Calculated properties

Formula & Symmetry & Case & Functional & Remark & Result \\
\hline
HfF4 (100) & - & ligand transfer F* + HI → I* + HF, which hands I to a top Hf atom (originally bonded to 6 F), surface area of 1.52 nm² per cell & rev-vdW-DF2//r²SCAN+rVV10 & r2SCAN+rVV10 missed its lab check on barriers; a lower path may exist & reaction barrier with respect to the adsorbed reactant 0.64 eV; TS energy relative to separated reactants 0.16 eV; backward barrier from the adsorbed product state 0.12 eV; maximum energy climb along the path through desorption, from any state to a later one 0.90 eV \\
reaction Al(iPr-amd)Cl* → Al(iPr-amd)* + Cl* on Al/Cu-terminated η2-CuAl(001) (axes b < c < a) & - & iPr-amd: N,N'-diisopropylacetamidinate & r²SCAN+rVV10//rev-vdW-DF2 & this method puts whole depositions too far uphill & reaction energy at infinite separation of the adsorbed species 0.89 eV \\
unpassivated (0001) face of hexagonal La2O3 & - & ordered monolayer of the carboxylic acid C9H18O2 (R-COOH → RCOO* + H*, R = octyl, H* on a surface anion), surface density 2.99 molecules per nm², 2 in each cell & optB88-vdW on rev-vdW-DF2 geometries & this kind of calculation missed its lab check; such changes were mostly too negative; includes a rearrangement of the surface & work function change upon coating (vacuum level shift, no band bending) -0.83 eV \\
slab model of the orthorhombic Pca21 Hf0.5Zr0.5O2 (010) surface (free-standing, 6 cation layers) & - & polar axis c, Hf and Zr in alternate planes, 2×1 cell, bare, doped with 1 Sr for Hf and 1 O vacancy per 53 Å² cell, dopants in the second cation layer & LDA on r²SCAN+rVV10 geometries & not checked against measurements & ΔE_sol (host + rock-salt SrO → doped host + monoclinic HfO2) 0.146 eV per Sr; vacuum-level offset of the doped film minus that of the undoped film (dopant-side face relative to the opposite face) -0.70 eV \\
germanium (111), monolayer hydrogen-terminated (one H per top Ge atom), after 4.8 H per nm² are replaced by chlorine & - & reaction H(surface) + 1/2 Cl2(g) → Cl(surface) + 1/2 H2(g), surface area of 1.25 nm² per cell & r²SCAN+rVV10 & this method missed its lab check on metals & mean ΔE_rxn from zero up to this coverage -1.64 eV \\
alpha-Al2O3 & R-3c, no. 167 & substitutional calcium impurity at the aluminum site neighboring a substitutional magnesium impurity at the aluminum site, q = -1, S = 1/2, approximately C1 symmetry & HSE06 & - & total aluminum spin population -0.01 electrons; total calcium spin population 0.02 electrons; total magnesium spin population 0.00 electrons; total oxygen spin population 1.00 electrons \\
CH3C(CH2)NH2 surface species on NiSi(010) with Ni and Si in the outermost layer (axis lengths b < a < c) & - & - & RPBE//rev-vdW-DF2 & the same calculation in rev-vdW-DF2 missed its lab check & E_ads (negative if bound) -1.21 eV; formation energy referenced to gas-phase CH4, NH3 and H2 2.44 eV \\
cubic BAs & F-43m & Si on As's site next to Si on B's site, in its lowest form at each charge & HSE06 & not checked against measurements & relaxation volume of the defect with charge 0 11.5 Å³; slope of the defect formation energy versus biaxial strain in the (001) plane (tensile positive) for charge state 0 -159 meV/%; strain sensitivity of the defect formation energy under [110] uniaxial tensile stress, signed minimum over orientations (q = 0) -82 meV/%; strain sensitivity of the defect formation energy under [110] uniaxial tensile stress, signed maximum over orientations (q = 0) -74 meV/% \\
2×1-reconstructed (100) face of silicon with one hydrogen atom chemisorbed on every dimer atom & - & band of the skeletal bend at N bonded to two C and Mo (mixed with the skeletal bend at Mo bonded to three N and Si; Mo-N stretch of N bonded to two C and Mo; one mode per cell) at the reacting site after the step Si-H* + Mo(NtBu)2(NMe2)2 → Si-Mo(NtBu)2(NMe2)* + HNMe2, in-plane cell area of 1.2 nm² & PBEsol & not checked against measurements; the product may have lower forms; less sure, as it couples to atoms that were held & infrared intensity I_⊥ (per cell, field perpendicular to the surface plane) 0.0 km/mol \\
abstraction IrH(PF3)4(g) + CH3(g) → Ir(PF3)4(g) + CH4(g) & - & - & transition-state theory with Eckart tunneling on ωB97M-V//ωB97X-D3(BJ) & not checked against measurements; overstated, as the saddle lies below the reactants; strong spin-orbit coupling is left out & log₁₀[k_∞(100 °C)/(cm³ molec⁻¹ s⁻¹)] -13.6; log₁₀[k_∞(200 °C)/(cm³ molec⁻¹ s⁻¹)] -13.5; log₁₀[k_∞(300 °C)/(cm³ molec⁻¹ s⁻¹)] -13.4; log₁₀[k_∞(400 °C)/(cm³ molec⁻¹ s⁻¹)] -13.4 \\
α-cristobalite SiO2(101) surface with 4.9 single silanol groups per nm² & - & band of the bend of OH bonded to Si (mixed with the Si-O stretch of OH bonded to Si; motion of the slab's own bonds; the lower in wavenumber of 2 such; 4 modes per cell) at the reacting site after the step O-H* + MoOCl4 → O-MoOCl3* + HCl, in-plane cell area of 1.6 nm² & r²SCAN+rVV10 & such values missed their lab check in r2SCAN+rVV10; the product may have lower forms & lowest harmonic frequency in the band 865 cm⁻¹; highest harmonic frequency in the band 906 cm⁻¹; band position in the harmonic approximation with the electric vector perpendicular to the surface 902 cm⁻¹; harmonic wavenumber ν̃ probed by an in-plane electric field 881 cm⁻¹ \\
gas-phase abstraction Si(CH3)3(N(CH3)2) + O → Si(CH3)3(N(CH2)(CH3)) + OH & - & - & transition-state theory with Eckart tunneling on ωB97M-V//ωB97X-D3(BJ) & overstated, as the saddle lies below the reactants & high-pressure-limit log₁₀(reaction efficiency per collision) at 100 °C -2.0; high-pressure-limit log₁₀(reaction efficiency per collision) at 200 °C -2.2; high-pressure-limit log₁₀(reaction efficiency per collision) at 300 °C -2.3; high-pressure-limit log₁₀(reaction efficiency per collision) at 400 °C -2.4 \\
gaseous AlCl(SMe) & - & name: chloro(methanethiolato)aluminium & binary-encounter-Bethe (BEB) theory on Hartree-Fock orbitals with an ωB97M-V threshold & this method missed its lab check & maximum total electron ionization cross section σ_max 12.8 Å² \\
amorphous Ga-Zn-O with Ga:Zn = 1:2 & - & O atom (neighbours Ga at 1.87 Å (which has 4 O), Zn at 1.99 Å (4 O), Zn at 2.12 Å (4 O), Zn at 2.16 Å (4 O)), quenched, defect-free, sample ID 1, 1 eV broadening applied, energy calibrant: measured ZnO peak & r²SCAN with half a core hole & not checked against measurements; a learned potential made the glass & absolute height of the 1st of 2 peaks in the oxygen K-edge absorption spectrum 1.48 Mb; peak absorption cross section at the oxygen K edge (2nd peak out of 2) 0.58 Mb \\
alpha-GeSe & - & substitutional gold impurity at the germanium site & DD-RSH-CAM & spin-orbit coupling matters here, and is left out; may be too deep; less sure for a partly filled d or f shell; a charge may not be stable; this method missed its lab check & trap level E_t − E_v (-3/-1) 1.27 eV; trap depth E_c − E_t (-3/-1) 0.04 eV \\
subsurface interstitial C under the Ni-terminated δ-Ni2Si(100) surface & - & axes b < a < c, 1.9 C atoms/nm², most stable site up to 2.15 Å deep & rev-vdW-DF2 & this method missed its lab check on pure metals & E_rel with respect to C_ads 0.35 eV \\